Calculated properties

Task: estimate the HSE result for B-Ta$_2$O$_5$ (uniaxial strain ε = +0.75% along [100]).
Answer: calculated bandgap energy 4.60 eV
In the lab, unstrained Ta2O5 (phase not stated) shows a band gap of 3.9 eV.

Q: What does PET-OMat-S (machine-learned potential) give for In3Al2N3P2 (Cm)?
A: The ΔE$_f$ is -0.33 eV per atom.

Task: estimate the HSE result for orthorhombic ordered Zn$_{0.5}$Hg$_{0.5}$S$_{0.25}$Se$_{0.5}$Te$_{0.25}$ (Amm2, no. 38).
Answer: calculated minimum direct band gap 0.676 eV and median optical transition energy E$_{med}$ 5.285 eV

Task: estimate the LDA result for Li2SiWO6 (R3).
Answer: cell volume per atom 9.4 Å³/atom

Q: What does sX-LDA give for rhombohedral Zr$_3$S$_5$Se (R3, no. 146)?
A: The calculated bandgap energy is 1.20 eV.

Q: What does SevenNet-l3i5 (machine-learned potential) give for MnFeCo3Ni3 (Cmmm)?
A: The transverse elastic wave velocity in the polycrystal is 3.107 km s⁻¹ and the θ$_D$ from elastic constants is 465.8 K.

Q: What does GGA-PBEsol give for orthorhombic Ti$_2$Pt$_3$ (Cmcm, no. 63)?
A: The ΔE$_f$ is -0.94 eV per atom.

Q: What does HSE give for Co4CuIn5 (P4/mmm)?
A: The density of states within about 0.2 eV of the Fermi energy is 0.368 states/eV per atom, the spin polarization around the Fermi energy is -53.12 % and the highest spin moment of any atom is 1.510 Bohr magnetons.

Q: What does GGA-PBEsol give for YMnIn (C2/m)?
A: The cell volume per atom is 20.6 Å³/atom.

Task: estimate the r²SCAN result for tetragonal BaCoGa$_6$ (P4/mmm, no. 123).
Answer: cell volume per atom 19.1 Å³/atom

Task: estimate the GGA-PBEsol result for monoclinic KNaMnCl$_6$ (C2, no. 5) (parallel spin alignment).
Answer: calculated bandgap energy 1.69 eV

Q: What does GGA-PBEsol give for LuPdAl (Pnma) (+3% uniaxial strain along [001])?
A: The cell volume per atom is 18.7 Å³/atom.

Q: What does r²SCAN give for monoclinic Zr$_2$Nb$_2$C$_3$ (C2/m, no. 12)?
A: The ΔE$_f$ is -0.89 eV per atom.

Q: What does SevenNet-l3i5 (machine-learned potential) give for Mn5Fe2Ni7 (P4/mmm) (+2.4% biaxial strain in the (001) plane)?
A: The elastic strain energy is 6.023 meV/atom and the mean in-plane stress (negative in compression) is 3.470 GPa.

Q: What does r²SCAN give for NiCuZn2Se4 (I-42m)?
A: The cell volume per atom is 21.0 Å³/atom.

Task: estimate the GGA-PBEsol result for trigonal PbSiP$_2$ (P3m1, no. 156) (lattice parameters set to PbSiAs$_2$ values).
Answer: mean nearest-neighbor separation 2.438 Å and mean first-shell distance at the P site 2.468 Å

Q: What does GGA-PBEsol give for hexagonal Bi$_2$Ge$_3$O$_9$ (P6$_3$/m, no. 176) ((0001) biaxial strain, ε$_∥$ = +1.5%, ε$_⊥$ = 0)?
A: The elastic strain energy is 1.952 meV/atom and the mean in-plane stress (negative in compression) is 1.730 GPa.

Task: estimate the RPA@PBEsol result for cubic Ta$_2$CrRu (Fm$\bar{3}$m, no. 225) (remark: doubtful: it includes the strain energy of another functional's geometry).
Answer: ΔE$_f$ -0.30 eV per atom

Task: estimate the PET-OMAD-S (machine-learned potential) result for monoclinic ordered In$_{0.5}$Ga$_{0.5}$Al$_2$BiSb$_2$ (Cm, no. 8).
Answer: B$_0$ 45 GPa

Task: estimate the MACE-MPA-0 (machine-learned potential) result for rhombohedral KMg$_4$Bi$_3$ (R$\bar{3}$m, no. 166).
Answer: ΔE$_f$ -0.31 eV per atom

Task: estimate the r²SCAN+D3(BJ) result for C31H19N3 (Cc) (-1.5% biaxial strain in the (001) plane, other dimensions held) (remark: doubtful: the cell isn't fully relaxed).
Answer: electron effective mass m* 5.90 m₀

Q: What does HSE06@PBE give for Si5Ge3Sn2 (Cm)?
A: The calculated minimum direct band gap is 0.882 eV.

Q: What does r²SCAN+rVV10 give for Y3BiO6 (R-3) (remark: doubtful)?
A: The harmonic mean of the directional hole effective masses is 2.307 m₀.

Q: What does GGA-PBEsol give for tetragonal Ba$_2$In$_7$Sn (P$\bar{4}$m2, no. 115) (uniaxial strain ε = -1.5% along [110])?
A: The elastic strain energy is 1.079 meV/atom and the σ$_{uniaxial}$ (tensile > 0) is -0.765 GPa.

Task: estimate the GGA-PBEsol result for hexagonal CsTiI$_3$ (P6$_3$/mmc, no. 194) (+1% (10$\bar{1}$0) biaxial strain).
Answer: cell volume per atom 37.0 Å³/atom

Task: estimate the r²SCAN+D3(BJ) result for monoclinic RhSeSO$_8$ (Cm, no. 8) (under 8 GPa).
Answer: reflectance at 589 nm 13.80 %, refractive index at 589 nm 2.153, extinction coefficient k at 589 nm 0.222, refractive index at 193 nm 1.604 and extinction coefficient k at 193 nm 0.777

Task: estimate the HSE06+D3(BJ) result for triclinic TeSeO$_4$ (P$\bar{1}$, no. 2) (remark: doubtful: it includes the strain energy of another functional's geometry).
Answer: total-energy difference E − E(ordered Pmmn) -34.18 meV/atom

Task: estimate the GGA-PBEsol result for cubic Rb$_3$ScF$_6$ (Fm$\bar{3}$m, no. 225).
Answer: cell volume per atom 19.6 Å³/atom

Task: estimate the LDA result for orthorhombic SrAu$_2$GeS$_4$ (I222, no. 23).
Answer: cell volume per atom 22.2 Å³/atom

Task: estimate the MACE-MPA-0 (machine-learned potential) result for triclinic Co$_2$PdSe$_4$ (P1, no. 1) (P1 site ordering).
Answer: ΔE$_f$ -0.26 eV per atom

Task: estimate the SevenNet-0 (machine-learned potential) result for W4Cr3 (R-3m) (remark: without LO-TO splitting).
Answer: highest Γ-point phonon frequency 205 1/cm

Q: What does r²SCAN give for MnZn3Te2Se2 (Cmm2) (remark: not the ground state)?
A: The harmonic mean of the directional hole effective masses is 0.323 m₀, the Hill-averaged shear modulus G$_H$ is 21.03 GPa, the Young's modulus (Voigt–Reuss–Hill average) is 51.62 GPa, the highest spin moment of any atom is 4.287 Bohr magnetons, the Poisson's ratio (Hill) is 0.228 and the longitudinal wave velocity of the polycrystalline aggregate is 3.358 km s⁻¹.